Computed values

According to r²SCAN+rVV10, orthorhombic indium monobromide (InBr) (Cmcm) has a density of 5.20 g/cm³, an energy above competing phases of -19 meV/atom and a cohesive energy of 2.81 eV/atom. In experiments on it, the density is 4.96 g/cm³ (orthorhombic, 298 K).